First-principles data

Compound; Case; Method; Remark; Result
the reaction Hf(NH)Br* → HfNBr* + H* on Hf/N-terminated HfN(100); -; RPBE//rev-vdW-DF2; "this method puts whole depositions too far uphill; the program warned about an electronic state"; energy change of the surface reaction, each species adsorbed on its own 0.36 eV
the reaction CH3NH* → CH2NH* + H* on Si/Ti-terminated C54-TiSi2(131) (axes a < b < c); -; optB88-vdW//rev-vdW-DF2; not checked against measurements; energy change of the surface reaction, each species adsorbed on its own 0.20 eV
reaction Ru(CH2CHCHCH2)(PhEt)* + O* → Ru(CH2CHCHCH)(PhEt)* + OH* on Ru(10-11); PhEt: ethylbenzene; rev-vdW-DF2; this method puts whole depositions too far uphill; energy change of the surface reaction, each species adsorbed on its own 0.53 eV
the reaction MoCp2* + H* → Mo(Cp)* + CpH* on Mo(321); -; rev-vdW-DF2; this method puts whole depositions too far uphill; energy change of the surface reaction, each species adsorbed on its own 0.57 eV
splitting of surface-bound CHCHCHCHC into surface-bound CHCHCHC and CH on the Si-terminated (210) face of TiSi (b shortest, a longest); -; r²SCAN+rVV10//rev-vdW-DF2; not checked against measurements; energy change of the surface reaction, each species adsorbed on its own -0.05 eV
methylated amorphous SiO2 (a model of SiOCH), with 2.8 Si-CH3 and 1.4 OH per nm²; "reaction [C2H3O2]* + RuCp2 → C5H5* + [C2H3O2]Ru(C5H5) (RuCp2 = bis(cyclopentadienyl)ruthenium) at a full inhibitor layer of acetic acid (bound by AcOH + OH* → C2H3O2* + H2O; 0.7 per nm²), 1.45 nm² cell"; ωB97M-V//r²SCAN+rVV10; "not checked against measurements; one patch of a glass that a learned potential made; the by-product is still bonded; the slab may have a lower form"; ΔE_rxn from separated reactants to the byproduct-bound intermediate 2.22 eV
reaction Ir(acac)* → Ir(CH3C(O)CHC(CH2)O)* + H* on Al/Ir-terminated IrAl(110); acac: acetylacetonate; optB88-vdW//rev-vdW-DF2; this method puts whole depositions too far uphill; energy change of the surface reaction, each species adsorbed on its own -0.40 eV
bond scission of adsorbed CH3NC(CH2)NCH3 that gives CH3NCNCH3* and CH2* on the Si-terminated (111) surface of CoSi2; -; optB88-vdW//rev-vdW-DF2; not checked against measurements; energy change of the surface reaction, each species adsorbed on its own 0.13 eV
the reaction H2* → 2 H* on Ir(111) precovered with 7.8 CH per nm²; 1.03 nm² cell; r²SCAN+rVV10//rev-vdW-DF2; not checked against measurements; energy change of the surface reaction, each species adsorbed on its own -0.76 eV
BCl2* dissociation to BCl* + Cl* at the (110) surface of tungsten; -; r²SCAN+rVV10//rev-vdW-DF2; not checked against measurements; energy change of the surface reaction, each species adsorbed on its own -1.31 eV
otherwise H-terminated Si(001)-(2×1); reaction Cl* + H* → HCl(g) (recombinative desorption) at neighbouring atoms of two dimers in one row (Ge-Cl and Ge-H), 2.36 nm² supercell; HSE06-D3(BJ)//r²SCAN+rVV10; not checked against measurements; E_rxn to fully separated products 2.42 eV
otherwise clean Si(001)-2×1, strained by +3.0% in its plane; "reaction GeH3* → GeH2* + H* (decomposition of an adsorbed fragment; the group's H moves to a surface Si atom that is two bonds from its site, and its Ge atom bonds to a surface Si atom that is bonded to its site) at the two atoms of one dimer (Si-GeH3 and Si-H), 2.51 nm² cell"; RPBE//r²SCAN+rVV10; "not checked against measurements; a bare dimer is flat rather than buckled in some state; on this stretched face a flat dimer may be lower"; ΔEr to the product at the lowest-energy site found -0.72 eV